{"formula": "zinc-blende BeSe", "xc": "DSH", "computed smallest direct gap [eV]": 6.009, "observed": "smallest direct gap = 5.5 eV (zincblende, direct gap at zone centre)"}
{"formula": "C", "sg": "Fd-3m", "case": "+1.2% biaxial strain in the (110) plane", "xc": "LDA", "computed smallest direct gap [eV]": 5.289, "observed": "unstrained C (diamond, Fd-3m): smallest direct gap = 7.0 eV (approximate, optical spectrum threshold)"}
{"formula": "Ca2Cd2ZnTe5", "sg": "R3m", "xc": "HSE06", "computed smallest direct gap [eV]": 1.815}
{"formula": "CuGa3As2Se2", "sg": "P-4m2", "case": "lattice parameters set to CuAl3As2Se2 values", "xc": "N12-SX", "computed smallest direct gap [eV]": 1.042}
{"formula": "V2MoO8", "sg": "Cmm2", "case": "-0.75% uniaxial strain along [010]", "xc": "HSE06", "computed smallest direct gap [eV]": 2.690}
{"formula": "LiScPb2O6", "sg": "R3", "xc": "HSE06", "computed smallest direct gap [eV]": 2.281}
{"formula": "LaScInN3", "sg": "P2/m", "case": "lattice parameters set to YScInN3 values", "xc": "HISS", "computed smallest direct gap [eV]": 1.605}
{"formula": "GeSi2N4", "sg": "Fd-3m", "case": "at 7.5 GPa", "xc": "HSE06", "computed smallest direct gap [eV]": 4.969}
{"formula": "trigonal silver dicyanamide (AgC2N3)", "case": "uniaxial strain ε = +2% along [1-100]", "xc": "HSE06", "computed smallest direct gap [eV]": 4.714}
{"formula": "AuBi3O6", "sg": "P2/m", "xc": "HSE06", "computed smallest direct gap [eV]": 2.457}
{"formula": "InGaAl2N4", "sg": "I-4", "case": "ε_biax = +3% in the (001) plane", "xc": "LDA (VWN)", "computed smallest direct gap [eV]": 1.857}
{"formula": "HgZn4SeTe4", "sg": "Cm", "case": "-0.75% biaxial strain in the (001) plane", "xc": "HSE06", "computed smallest direct gap [eV]": 1.327, "strain energy Es [meV atom⁻¹]": 0.693, "direction-averaged in-plane stress σip (positive for tension) [GPa]": -0.518}